Simulation summary

r2SCAN run on Mg2CoTa2O8 in C2/c, #15 (remark: without LO-TO splitting) finished: maximum zone-center phonon frequency (no LO-TO splitting) = 849 1/cm
r²SCANh run on La3In5O12 in Pm, #6 (remark: without LO-TO splitting) finished: maximum zone-center phonon frequency (no LO-TO splitting) = 628 1/cm
r²SCANh run on Ba4SrO5 in I4/m, #87 (remark: without LO-TO splitting) finished: maximum zone-center phonon frequency (no LO-TO splitting) = 314 1/cm
r²SCAN+U run on LiGdMo2O8 in I-4 (remark: without LO-TO splitting) finished: maximum zone-center phonon frequency (no LO-TO splitting) = 897 1/cm
r²SCANh run on MgBe2Te3 in Cc, #9 (remark: without LO-TO splitting) finished: maximum zone-center phonon frequency (no LO-TO splitting) = 458 1/cm
HSE06 run on pyrochlore Cd2Sb2O7 (remark: without LO-TO splitting) finished: maximum zone-center phonon frequency (no LO-TO splitting) = 846 1/cm
r2SCAN run on Ti3Sn7O20 in Cmmm, #65 (remark: without LO-TO splitting) finished: maximum zone-center phonon frequency (no LO-TO splitting) = 772 1/cm
HSEsol run on LiGaGe2Se6 in Cc, #9 (remark: without LO-TO splitting) finished: maximum zone-center phonon frequency (no LO-TO splitting) = 334 1/cm
HSE06 run on Ca2MoO4 in Pbca, #61 (remark: without LO-TO splitting) finished: maximum zone-center phonon frequency (no LO-TO splitting) = 746 1/cm
r²SCANh run on Rb2PbO3 in Cmc21, #36 (remark: without LO-TO splitting) finished: maximum zone-center phonon frequency (no LO-TO splitting) = 612 1/cm
r²SCANh run on Ti2SnO6 in Pnnm, #58 (remark: without LO-TO splitting) finished: maximum zone-center phonon frequency (no LO-TO splitting) = 812 1/cm
HSE06 run on calcite-type AlBO3 (remark: without LO-TO splitting) finished: maximum zone-center phonon frequency (no LO-TO splitting) = 1285 1/cm
r²SCANh run on SmSbO4 in P-1, #2 (remark: without LO-TO splitting) finished: maximum zone-center phonon frequency (no LO-TO splitting) = 791 1/cm
r²SCAN+U run on CuMo2O7 in P2/c (remark: without LO-TO splitting) finished: maximum zone-center phonon frequency (no LO-TO splitting) = 1002 1/cm
r²SCANh run on CuAlSeS in I212121 (remark: without LO-TO splitting) finished: maximum zone-center phonon frequency (no LO-TO splitting) = 424 1/cm
r²SCAN0 run on Cs2Hf2O5 in C2/m, #12 (remark: without LO-TO splitting) finished: maximum zone-center phonon frequency (no LO-TO splitting) = 808 1/cm